{"formula": "Y2In2AlN5", "sg": "R-3m", "xc": "r2SCAN meta-GGA", "remark": "without LO-TO splitting", "highest optical phonon frequency at Γ [cm-1]": 643}
{"formula": "TiAlC2", "sg": "P3m1", "case": "constrained to the WAlC2 lattice", "xc": "PBEsol+SOC", "D(E) averaged from about 0.2 eV below to about 0.2 eV above EF [states/eV per atom]": 1.157, "maximum site-projected spin moment [μ_B]": 0.000}
{"formula": "TaCo2P2", "sg": "P-3m1", "xc": "vdW-DF3-opt2", "V/N [Å3/atom]": 13.0}
{"formula": "RbLaSe2", "sg": "P-3m1", "xc": "PET-OMAD-S (machine-learned potential)", "Voigt–Reuss–Hill shear modulus [GPa]": 12.38, "VRH Young's modulus [GPa]": 32.71, "second-order elastic constant C11 [GPa]": 45.03, "second-order elastic constant C12 [GPa]": 26.88, "second-order elastic constant C13 [GPa]": 19.64, "second-order elastic constant C33 [GPa]": 51.78}
{"formula": "CaPtGeSi2", "sg": "I4mm", "xc": "HSE06 hybrid DFT", "remark": "doubtful: it includes the strain energy of another functional's geometry", "formation energy [eV atom⁻¹]": -0.65}
{"formula": "BaMg2PAs", "sg": "P3m1", "xc": "WC", "V/N [Å3/atom]": 25.6}
{"formula": "TaNiCo", "sg": "P6_3/mmc", "xc": "r2SCAN meta-GGA", "D(E) averaged from about 0.2 eV below to about 0.2 eV above EF [states/eV per atom]": 0.724, "Voigt–Reuss–Hill shear modulus [GPa]": 56.71, "VRH Young's modulus [GPa]": 157.9, "second-order elastic constant C11 [GPa]": 348.8, "second-order elastic constant C12 [GPa]": 250.6, "second-order elastic constant C13 [GPa]": 139.8}
{"formula": "Mn2FeCoAl8", "sg": "I4/mmm", "xc": "DFT (PBEsol)", "K0 [GPa]": 148}
{"formula": "Ba2WO4", "sg": "I4/mmm", "xc": "SevenNet-l3i5 (machine-learned potential)", "remark": "doubtful: it relaxed to a cell whose proportions differ from the given one's by over 8%", "V/N [Å3/atom]": 17.3}
{"formula": "Cs2YLuS4", "sg": "P-3m1", "xc": "DFT-LDA", "V/N [Å3/atom]": 26.3}
{"formula": "Ir4PdAuZn6", "sg": "I4/mmm", "case": "+1% [001] uniaxial strain", "xc": "PET-MAD-S 1.6 (machine-learned potential)", "V/N [Å3/atom]": 13.9}
{"formula": "Sc2O", "sg": "I4_1/amd", "xc": "WC", "D(E) averaged from about 0.2 eV below to about 0.2 eV above EF [states/eV per atom]": 0.761}